ordered Hf0.75Zr0.25O2 (I-42m), Nb at the Hf position (site 2 of 2), 1 in 12
functional: DFT (LDA)
total spin magnetic moment of the cell: 0.998 Bohr magnetons
maximum site-projected spin moment: 0.691 Bohr magnetons

Y2AuCuSi2 (P-6m2), (11-20)-oriented surface, 6.3 Å film
functional: DFT-HSE06
remark: doubtful: this k-mesh is coarse for a metal
workfunction: 4.30 eV